- a-In–Ga–Zn–O with cation ratio In:Ga:Zn = 3:2:1, H atom (neighbours Ga at 1.62 Å (which has 4 O), Zn at 1.66 Å (3 O); nearest O at 2.45 and 2.62 Å) at an O vacancy holding one H (charge -1; as H on metal; the missing O was bonded to 1 In, 1 Ga and 2 Zn; nearest metals Ga at 1.8 Å, Zn at 1.8 Å, In at 2.4 Å, Zn at 2.4 Å and Ga at 2.6 Å): LAK on r²SCAN geometries (remark: such values missed their lab check, which had only other elements; a learned potential made the glass; it may ionize in a larger cell; metals trap two of the electrons, and in HSE06 such forms are almost never as stable as charge +1) ²H QCC (C_Q) 0.093 MHz, quadrupole asymmetry parameter η 0.25
- In–N bond cleavage in In(OH)2(H2O)-NHIn(OH)2(H2O) (a cluster model of InN) by HCl in aqueous solution, 3 further explicit waters, etchant at 1 mol/L, its parts already together, a path on which the metal first binds the new group: LC-ωPBE-D3(BJ)/SMD//B3LYP-D4 (remark: this method missed its lab check; includes the metal's uptake of water; the metal may hold too few waters; forms with a further bridge, which can be much lower, were left out) ΔG(separated reactants → reactant complex) at 25 °C -86.7 kJ mol⁻¹, Gibbs free energy of the first transition state (In-Cl bond formation) relative to the separated reactants at 25 °C -67.6 kJ mol⁻¹, G_rel of the intermediate after coordination of a new non-water ligand to the metal and before bond cleavage (25 °C, reference: separated reactants) -104.4 kJ mol⁻¹, Gibbs free energy of TS2 (In–N bond cleavage with H transfer) relative to the separated reactants at 25 °C -43.5 kJ mol⁻¹, G_rel of the product complex (25 °C, reference: infinitely separated reactants) -119.7 kJ mol⁻¹
- Ti(NMe2)4 adsorbed on fluorinated rutile TiO2(110), with 5.2 terminal F and 5.2 bridging F per nm², coverage 0.87 per nm², reacted: its Ti on 2 F, rearranged, and in the adsorbate 1 N-N bond formed: RPBE-D3//r²SCAN+rVV10 (remark: not checked against measurements; electrons probably enter the slab's conduction band, so it's sensitive to the cell and method; depends on the slab's thickness; the surface is metastable, as it has a lower form; other products may be lower) reactive adsorption energy relative to the gas-phase molecule (negative = exothermic) -2.54 eV
- a-In–Ga–Zn–O with cation ratio In:Ga:Zn = 2:1:3, O atom (neighbours Ga at 1.81 Å (which has 4 O), Zn at 2.01 Å (4 O), Zn at 2.09 Å (4 O), Zn at 2.13 Å (5 O)), defect-free, quenched sample 5, 1 eV broadening, energy scale calibrated to ZnO's measured peak: r²SCAN with half a core hole (remark: such values missed their lab check; a learned potential made the glass) oxygen K-edge photoabsorption onset (defined by σ reaching 0.25 Mb) 532.30 eV, centroid energy of the O K-edge absorption spectrum between 528 and 548 eV 538.81 eV, O K-edge XANES peak energy (peak 1 of 3) 534.1 eV, position of the 2nd of 3 oxygen K-edge absorption peaks 536.1 eV, O K-edge XAS peak energy E_peak (3rd of 3) 538.8 eV